Simulation summary

Crystal, Symmetry, System, Theory, Remark, Energy relative to the P4mm ordering with 50% unlike pairs [meV per atom]
Sn5Ge3O8, "P4mm, No. 99", "P4mm-ordered, unlike-pair fraction 17%", DFT (LDA), doubtful: it includes the strain energy of another functional's geometry, 2.810